a-InGaZnO4, O atom (bonded to 3 Ga; 2.85 Å from the defect) at an O vacancy (charge +2; the missing O was bonded to 2 In, 1 Ga and 1 Zn; nearest metals Zn at 2.5 Å, In at 2.5 Å, Ga at 2.7 Å, In at 2.8 Å and Zn at 3.1 Å)
functional: r²SCAN
remark: not checked against measurements; a learned potential made the glass; without the cell's charged background, about 0.2 eV higher per unit of positive charge; with the core hole its sign may differ
O 1s BE shift (initial state only) vs. mean O BE of the defect-free film: -0.35 eV
ΔEB(O 1s, initial state) with respect to the same site in the defect-free cell: -0.39 eV

amorphous mixed oxide of indium, gallium and zinc in the atomic proportions 5:1:6, O atom (bonded to 1 In and 3 Zn; 3.62 Å from the defect) at an O vacancy holding two H (charge +2; as one H on metal and a hydroxyl; the missing O was bonded to 3 In; nearest metals In at 2.0 Å, In at 2.3 Å, In at 2.6 Å, In at 2.9 Å and In at 3.3 Å)
functional: r²SCAN
remark: not checked against measurements; a learned potential made the glass; without the cell's charged background, about 0.2 eV higher per unit of positive charge; with the core hole its sign may differ
O 1s BE shift (initial state only) vs. mean O BE of the defect-free film: 0.55 eV
ΔEB(O 1s, initial state) with respect to the same site in the defect-free cell: 0.06 eV

amorphous mixed oxide of indium, gallium and zinc in the atomic proportions 3:1:2, O atom (bonded to 2 In and 1 Ga; 2.78 Å from the defect) at interstitial H (charge -1; as H on metal; nearest metals Zn at 1.8 Å, In at 1.9 Å, In at 2.8 Å, Zn at 3.1 Å and Ga at 3.3 Å)
functional: r²SCAN
remark: not checked against measurements; a learned potential made the glass; usually not the lowest form at this charge; without the cell's charged background, about 0.2 eV higher per unit of positive charge; with the core hole its sign may differ
O 1s BE shift (initial state only) vs. mean O BE of the defect-free film: -0.54 eV
ΔEB(O 1s, initial state) with respect to the same site in the defect-free cell: -0.30 eV